Calculations on interstitial H near the interface of amorphous SiO2 on β-Ga2O3(-201) (5.9 Å into the amorphous SiO2 from interface 2, bonded to 1 O at charge +1, bonded to 1 Si at charge -1) with HSE06 (remark: one site in one model; a metastable level; includes a wider rearrangement of the stack; not converged with the cell's size; this method missed its lab check) yield a defect transition energy (0/-1) measured upward from the top of the β-Ga2O3 valence band of 1.73 eV, a transition level below conduction band of β-Ga2O3 (0/-1) of 2.46 eV, an E_t − E_v (0/-1), a-SiO2 of 2.27 eV and a thermodynamic transition level (0/-1), energy below the conduction band minimum of amorphous SiO2 of 5.20 eV. With HISS, we obtain for O_i near the amorphous-Al2O3/β-Ga2O3(-201) heterointerface (0.7 Å into the β-Ga2O3 from interface 1, bonded to 1 Al + 1 Ga + 1 O at charge +1, bonded to 3 Al at charge -2) (remark: one site in one model; a metastable level in HSE06; the defect moves or rebonds away from this site; its depth differs with its charge; the same calculation in HSE06 missed its lab check) a defect transition energy (0/-1) measured upward from the top of the β-Ga2O3 valence band of 4.14 eV and a defect transition energy (-1/-2) measured upward from the top of the β-Ga2O3 valence band of 3.48 eV.